Task: estimate the r2SCAN meta-GGA result for Sr8ZnGa2 (C2/m).
Answer: magnetic moment per atom 0.03 μ_B/atom

Q: What does r2SCAN meta-GGA give for PbTeO4 (C2/c)?
A: The shear modulus G is 66.8 GPa, the Young's modulus is 163 GPa, the Poisson's ratio is 0.22, the mass density is 8.20 g/cm3, the modulus of hydrostatic compression is 93.4 GPa and the universal elastic anisotropy index is 1.4.

Task: estimate the r²SCAN+U result for CaVAs2O7 (P21/c).
Answer: minimum vanadium–oxygen bond distance d_min 1.62 angstrom, minimum arsenic–oxygen bond distance d_min 1.67 angstrom and minimum calcium–oxygen bond distance d_min 2.29 angstrom

Task: estimate the r2SCAN meta-GGA result for Ba3CdRu2O9 (P63/mmc).
Answer: ΔEf -2.08 eV atom⁻¹